* Al(C2H5)Cl2 adspecies on the Al termination of Ni2Al3(10-11): RPBE//rev-vdW-DF2 (remark: the same calculation in rev-vdW-DF2 missed its lab check on binding energies) ΔG_ads (harmonic approximation, 200 °C, 10 Pa) -0.23 eV, ΔG_ads (harmonic approximation, 300 °C, 10 Pa) 0.04 eV, ΔG_ads (harmonic approximation, 400 °C, 10 Pa) 0.31 eV